First-principles data

When the ligand transfer Cl* + CH3COOH → CH3COO* + HCl, which hands CH3COO to a top Hf atom (originally bonded to 4 O and 3 Cl) on chlorinated m-HfO2(-111), Cl areal density 9.2 × 10¹⁴ cm⁻² (1.31 nm^2 surface supercell) is calculated with r²SCAN+rVV10 (remark: includes the strain of a crowded layer), the interatomic O-Hf distance in the activated complex (bond made by the reaction) is 2.06 Å, the interatomic H-Cl distance in the activated complex (bond made by the reaction) is 1.59 Å, the r(H-O) at the TS, bond broken is 1.15 Å, the Cl-Hf interatomic distance at the saddle point, shorter of two bonds the reaction breaks is 3.99 Å, the Cl–Hf distance at the saddle point, longer of two bonds broken by the reaction is 4.51 Å and the lower bound on the imaginary frequency of the transition state is 42 1/cm.